DFT results

Hf2NiGeSi in #12, (010) slab, 7.7 Å thin film | r2SCAN | density of electronic states g(E) within roughly 0.2 eV on either side of the Fermi level 0.709 states/eV per atom
2H-LiNbS2 in #194 | r2SCAN (remark: doubtful) | electron band mass 0.70 m₀
Ag2AuVTe4 in #111 | PBEsol | directionally averaged hole effective mass (harmonic mean) 0.352 m₀ | 50th-percentile optical transition energy 2.582 eV
Zr6RuBi2 in #157, Sc on the Zr site (13-fold site), site fraction 1/18 | HSE06 | substitutional energy -0.3 eV
Pu2O3 in P-3m1, (10-11) surface, 8.5 Å film | vdW-DF2 (remark: doubtful) | work function φ 3.0 eV
La6PSb5 in C2/m, (010) surface, 13.5 Å film | LDA (remark: doubtful: it includes the strain energy of another functional's geometry) | surface energy σ 1.1 J/m^2
ZrPtZn in P-62m | r2SCAN | mass density 11.19 g cm⁻³ | average nearest-neighbor distance 2.685 Å | length of lattice vector a 7.183 Å | lattice constant c 3.503 Å | average distance from Zn to its 4 nearest neighbors 2.631 Å
Y3PtIn3Sn2 in P-62m, (10-10) surface, 6.5 Å film | optPBE-vdW (remark: doubtful) | work function φ 3.8 eV
AgZnGa, (11-20)-oriented film, roughly 9 angstroms thick | HSE06 | calculated E_gap 0.0 eV
TiTa2Ge2 in P4/mbm | HSE06 | calculated E_gap 0.0 eV
K2NiCl4 in #139 | PBEsol+SOC | density of electronic states g(E) within roughly 0.2 eV on either side of the Fermi level 0.270 states/eV per atom | maximum local spin moment 0.696 μ_B | magnitude of the largest atomic orbital magnetic moment 0.047 μ_B
Ag2ZnAsSe4 in #82 | LDA | density of electronic states g(E) within roughly 0.4 eV on either side of the Fermi level 0.326 states/eV per atom
Sr2MgSb2 in #36, (100) slab, 4.7 Å thin film | SCAN+rVV10 (remark: doubtful: it includes the strain energy of another functional's geometry) | surface energy σ 0.8 J/m^2
CeRuSn in #12, (010) slab, 9.5 Å thin film | PET-OMat-S (machine-learned potential) | surface energy σ 1.0 J/m^2
Cu2SnSiF12 in #2 | PBEsol (remark: doubtful) | V/N 12 Å³ per atom
TaCrGa in #12 | HSE12 | density of electronic states g(E) within roughly 0.4 eV on either side of the Fermi level 0.295 states/eV per atom